At the r²SCAN+D3(BJ)-ATM level, Si substituting for Bi in eulytine-type BGO (1 out of 8) shows an energy of substitution of -0.68 eV. At the HSE06+D3(BJ) level, a 2D sheet of orthorhombic ordered SnSe1.5Te0.5 (space group Pmn21) (2L) (remark: doubtful) shows a valence band maximum below the vacuum level of 5.51 eV. According to SevenNet-0 (machine-learned potential), a neutral Se-on-Pb antisite defect in a sheet of Pb1 Se2 Sn1 (36-atom supercell, referenced to the pure elements) (remark: doubtful: it includes the strain energy of another functional's geometry) has an E_f of 1.15 eV. At the optB88-vdW level, orthorhombic ordered Sn0.5Ge0.25Si0.25 (010) (space group Ama2) (H-terminated 12.1 Å slab) shows a valence band maximum below the vacuum level of 4.51 eV. According to LDA, hexagonal Sc3 Zr1 (11-20) (space group P-6m2) (6.5 Å thin film) has an average DOS within approximately ±0.2 eV of the Fermi level of 1.842 states/eV per atom. According to r²SCAN+SOC, Ta substituting for Zr in tetragonal Cu1 Ni1 Zr4 (space group I422) (1 out of 16) (remark: doubtful: it includes the strain energy of another functional's geometry) has an energy of substitution of 0.43 eV. At the PBEsol level, neutral Cu in an interstitial position in fluorite urania (24 atoms per supercell) shows a largest displacement magnitude among host-lattice atoms of 0.090 Å. According to PBEsol, CoNi2Zn (space group I4/mmm) has an enthalpy of formation of -0.06 eV per atom.